Calculations on HfTaSe4 [P2/m] with r2SCAN+rVV10 yield a vertical distance between the top and bottom atoms of a layer of 3.22 Å, a single-layer strain on separation from the parent crystal of 0.0 %, a bulk interlayer spacing of 6.39 Å and a shortest interlayer contact of 3.78 Å.
With r2SCAN+rVV10, we obtain for SbSeS5 [P1] a vertical distance between the top and bottom atoms of a layer of 6.11 Å, a bulk interlayer spacing of 6.43 Å and a shortest interlayer contact of 3.09 Å.
Calculations on SnGeS2 [Pmc21] with r2SCAN+rVV10 yield a vertical distance between the top and bottom atoms of a layer of 2.78 Å, a bulk interlayer spacing of 5.40 Å and a shortest interlayer contact of 3.26 Å.
With r2SCAN+rVV10, we obtain for Ba2NiIr [R3m] a vertical distance between the top and bottom atoms of a layer of 4.07 Å, a single-layer strain on separation from the parent crystal of 0.3 %, a bulk interlayer spacing of 8.45 Å and a shortest interlayer contact of 4.99 Å.
Calculations on CuRhF5 [C2/c] with r2SCAN+rVV10 yield a vertical distance between the top and bottom atoms of a layer of 2.88 Å, a bulk interlayer spacing of 4.47 Å and a shortest interlayer contact of 2.69 Å.
Calculations on TlCu(SO4)(OH) [P21/m] with r2SCAN+rVV10 yield a vertical distance between the top and bottom atoms of a layer of 6.86 Å, a bulk interlayer spacing of 8.73 Å and a shortest interlayer contact of 3.07 Å.
Calculations on silicon diphosphide (SiP2) [Pbam] with r2SCAN+rVV10 yield a vertical distance between the top and bottom atoms of a layer of 5.56 Å, a bulk interlayer spacing of 7.27 Å and a shortest interlayer contact of 3.45 Å.
Calculations on Ce2OSBr2 [Pmc21] with r2SCAN+rVV10 yield a vertical distance between the top and bottom atoms of a layer of 8.64 Å, a bulk interlayer spacing of 10.58 Å and a shortest interlayer contact of 3.84 Å.
With r2SCAN+rVV10, we obtain for Ba7SrPt3 [Cm] a vertical distance between the top and bottom atoms of a layer of 3.37 Å, a bulk interlayer spacing of 7.44 Å and a shortest interlayer contact of 4.72 Å.
With r2SCAN+rVV10, we obtain for AlSiPS [P3m1] a vertical distance between the top and bottom atoms of a layer of 4.47 Å, a single-layer strain on separation from the parent crystal of 0.0 %, a bulk interlayer spacing of 7.82 Å and a shortest interlayer contact of 3.93 Å.
With r2SCAN+rVV10, we obtain for HfP2S8 [C2/m] a vertical distance between the top and bottom atoms of a layer of 3.31 Å, a bulk interlayer spacing of 5.03 Å and a shortest interlayer contact of 3.63 Å.
Calculations on As2P [C2/m] with r2SCAN+rVV10 yield a vertical distance between the top and bottom atoms of a layer of 3.05 Å, a bulk interlayer spacing of 6.00 Å and a shortest interlayer contact of 3.50 Å.
With r2SCAN+rVV10, we obtain for LiNb2Cl6 [C2/m] a vertical distance between the top and bottom atoms of a layer of 3.60 Å, a bulk interlayer spacing of 6.29 Å and a shortest interlayer contact of 3.47 Å.
Calculations on zirconium trichloride (ZrCl3) [C2/m] with r2SCAN+rVV10 yield a vertical distance between the top and bottom atoms of a layer of 3.37 Å, a bulk interlayer spacing of 6.07 Å and a shortest interlayer contact of 3.52 Å.
Calculations on Ag(AsF6)2 [P-1] with r2SCAN+rVV10 yield a vertical distance between the top and bottom atoms of a layer of 7.05 Å, a bulk interlayer spacing of 8.01 Å and a shortest interlayer contact of 2.84 Å.
Calculations on Ag2ZrBr6 [R-3] with r2SCAN+rVV10 yield a vertical distance between the top and bottom atoms of a layer of 3.15 Å, a single-layer strain on separation from the parent crystal of 0.0 %, a bulk interlayer spacing of 6.18 Å and a shortest interlayer contact of 3.82 Å.
Calculations on AuAsSe [Cm] with r2SCAN+rVV10 yield a vertical distance between the top and bottom atoms of a layer of 1.89 Å, a bulk interlayer spacing of 3.90 Å and a shortest interlayer contact of 3.22 Å.
With r2SCAN+rVV10, we obtain for Ta2PtSe2S4 [C2/m] a vertical distance between the top and bottom atoms of a layer of 3.98 Å, a bulk interlayer spacing of 6.12 Å and a shortest interlayer contact of 3.50 Å.
With r2SCAN+rVV10, we obtain for WTe2 [Pmn21] a vertical distance between the top and bottom atoms of a layer of 4.15 Å, a bulk interlayer spacing of 7.19 Å and a shortest interlayer contact of 4.06 Å.
Calculations on GeSeS [P21/c] with r2SCAN+rVV10 yield a vertical distance between the top and bottom atoms of a layer of 3.22 Å, a bulk interlayer spacing of 6.12 Å and a shortest interlayer contact of 3.58 Å.
With r2SCAN+rVV10, we obtain for sodium hexahydroxyplatinate (Na2Pt(OH)6) [P-3] a vertical distance between the top and bottom atoms of a layer of 3.68 Å, a single-layer strain on separation from the parent crystal of -1.5 %, a bulk interlayer spacing of 4.54 Å and a shortest interlayer contact of 1.87 Å.
Calculations on chromium diselenide (CrSe2) [P-3m1] with r2SCAN+rVV10 yield a vertical distance between the top and bottom atoms of a layer of 3.01 Å, a bulk interlayer spacing of 5.67 Å and a shortest interlayer contact of 3.46 Å.
With r2SCAN+rVV10, we obtain for CuCd3Cl8 [C2/m] a vertical distance between the top and bottom atoms of a layer of 2.95 Å, a bulk interlayer spacing of 5.80 Å and a shortest interlayer contact of 3.58 Å.
With r2SCAN+rVV10, we obtain for TiVBi [I4/mmm] a vertical distance between the top and bottom atoms of a layer of 7.53 Å, a single-layer strain on separation from the parent crystal of 0.7 %, a bulk interlayer spacing of 11.45 Å and a shortest interlayer contact of 3.78 Å.